Computed values

We ran PBEsol ΔSCF on r2SCAN+rVV10 geometries on an I atom (bonded to Hf, and to 2 Zr of the surface) of intact adsorbed HfI4 on pristine monoclinic ZrO2(-111) (adsorbed at an areal density of 0.75/nm²) (remark: its lab check passed, but had no case like this) and found that its BE(I 3d5/2) relative to E_vac of the surface prior to adsorption (single-line experimental calibration) is 624.53 eV. When an I atom (in H2ISi; bonded to Si; accepting 2 H bonds from O) of reacted SiH2I2 (split into H2ISi (on O) and I (on Ti)) on hydroxylated (001) surface of anatase TiO2 with 4.7 terminal OH groups per nm² (adsorbed at an areal density of 0.78/nm²) is calculated with r2SCAN ΔSCF on r2SCAN+rVV10 geometries (remark: its lab check passed, but had no case like this; the real surface's full reconstruction is left out; other products may be lower), the BE(I 3d5/2) relative to E_vac of the surface prior to adsorption (single-line experimental calibration) is 625.39 eV. When an I atom (in I3Ti; bonded to Ti, and to 2 Hf of the surface) of reacted TiI4 (split into I3Ti (on Hf and O) and I (on Hf)) on pristine monoclinic HfO2(-111) (adsorbed at an areal density of 0.76/nm²) is calculated with PBEsol ΔSCF on r2SCAN+rVV10 geometries (remark: its lab check passed, but had no case like this; other products may be lower), the BE(I 3d5/2) relative to E_vac of the surface prior to adsorption (single-line experimental calibration) is 624.82 eV. We ran r2SCAN ΔSCF on r2SCAN+rVV10 geometries on an I atom (in H2ISi; bonded to Si) of reacted SiH2I2 (split into H2ISi (on N) and I (with no bond to the surface)) on Si(100)-(2×1) with every dimer capped by one NH2 and one H, the NH2 groups aligned on one side of the row (adsorbed at an areal density of 0.85/nm²) (remark: its lab check passed, but had no case like this; other products may be lower) and found that its BE(I 3d5/2) relative to E_vac of the surface prior to adsorption (single-line experimental calibration) is 624.88 eV. When an I atom (in H2ISi; bonded to Si) of reacted SiH2I2 (split into ClH2ISi (with Cl from the slab, with no bond to the surface) and I (on Ge)) on chlorine-passivated Si0.5Ge0.5(100)-2×1 surface (one Cl on each dimer atom) (adsorbed at an areal density of 0.82/nm²) is calculated with PBEsol ΔSCF on r2SCAN+rVV10 geometries (remark: its lab check passed, but had no case like this; one random arrangement of the alloy; other products may be lower), the BE(I 3d5/2) relative to E_vac of the surface prior to adsorption (single-line experimental calibration) is 625.70 eV. When an I atom (in H2ISi; bonded to Si, and to Si of the surface) of reacted SiH2I2 (split into H2ISi (on N and Si) and I (on Si)) on beta-Si3N4 (0001) (clean surface) (adsorbed at an areal density of 0.67/nm²) is calculated with PBEsol ΔSCF on r2SCAN+rVV10 geometries (remark: its lab check passed, but had no case like this; the surface is metastable, as it has a lower form; other products may be lower), the BE(I 3d5/2) relative to E_vac of the surface prior to adsorption (single-line experimental calibration) is 626.53 eV.